Formula & Space group & Case & Theory & Remark & Result \\
\hline
Au2MoNb2 & I4/mmm & (001)-oriented surface, slab: large & RPBE & - & adsorption energy of H by RPBE 0.02 eV; adsorption energy of Cl by RPBE -0.56 eV; adsorption energy of H less that of Cl by RPBE 0.58 eV \\
Li3TaO4 & C2/m & - & DFT-r2SCAN & - & density 5.90 g/cm³; energy above competing phases 8 meV/atom; cohesive energy 5.71 eV/atom \\
Hf6BaRbN9 & Imm2 & - & DFT-r2SCAN & - & volume 16 Å³ per atom \\
Zn3Ba5O & P4/nmm & - & r2SCAN+rVV10 & - & volume 32 Å³ per atom \\
Al2NbTi & Amm2 & - & DFT-r2SCAN & - & bulk modulus 140 GPa \\
Sn3O4 & P42/mbc & - & r2SCAN+rVV10 & with spin-orbit coupling & energy above competing phases 53 meV/atom \\
KAgSc2V4O14 & P2 & - & DFT-HSE06 & - & density 3.57 g/cm³; energy above competing phases 2 meV/atom \\
Bi4Cu8O4S7 & P2/m & (001) surface & r2SCAN+rVV10 & - & surface energy 0.2 J/m² \\